First-principles data

Q: What does DFT (r2SCAN) give for CuSc4N3 (P63/mmc)?
A: The energy of formation is -1.60 eV per atom.

Q: What does DFT (r2SCAN) give for intermetallic SrRh2Cu4 (I4/mmm)?
A: The energy of formation is -0.04 eV per atom.

Task: estimate the DFT (r2SCAN) result for Pd2AgAu8 (C2/m).
Answer: energy of formation -0.08 eV per atom

Q: What does DFT (r2SCAN) give for intermetallic La3Ag2Ga7 (R-3m)?
A: The energy of formation is -0.54 eV per atom.

Task: estimate the DFT (r2SCAN) result for intermetallic La6CoNi3 (P2_1/c).
Answer: energy of formation -0.11 eV per atom

Q: What does DFT (r2SCAN) give for V3SnC2 (vanadium tin carbide) (P6_3/mmc)?
A: The energy of formation is -0.44 eV per atom.

Q: What does DFT (r2SCAN) give for TiMn2GaC2 (titanium manganese gallium carbide) (P6_3/mmc)?
A: The energy of formation is -0.44 eV per atom.

Q: What does DFT (r2SCAN) give for body-centered cubic neodymium?
A: The energy of formation is 0.11 eV per atom.

Task: estimate the r2SCAN+rVV10 result for KCu2HfBr8 (potassium copper hafnium bromide) (P-1).
Answer: energy of formation -1.14 eV per atom

Q: What does DFT (r2SCAN) give for Ba3Nb2O5S2 (I4/mmm)?
A: The energy of formation is -2.76 eV per atom.

Q: What does r2SCAN+rVV10 give for CsHgHfTe3 (P-1)?
A: The energy of formation is -0.88 eV per atom.

Task: estimate the r2SCAN+U+rVV10 result for Ti2IBrCl2 (Pmn2_1).
Answer: energy of formation -1.54 eV per atom

Task: estimate the r2SCAN+rVV10 result for La3SbP (Pnma).
Answer: energy of formation -1.36 eV per atom

Q: What does DFT (r2SCAN) give for intermetallic Mg3Rh3CuGa2 (P-62m)?
A: The energy of formation is -0.46 eV per atom.

Task: estimate the DFT (r2SCAN) result for barium aluminum niobate (R-3m).
Answer: energy of formation -3.20 eV per atom

Task: estimate the DFT (r2SCAN) result for GaTi2V2S8 (gallium titanium vanadium sulfide) (Imm2).
Answer: energy of formation -1.33 eV per atom